Computed values

r2SCAN gives Sr2Cu5Al5 in Amm2 an interband ε2 (3 eV) of 13 and an interband ε2 (5 eV) of 5.0.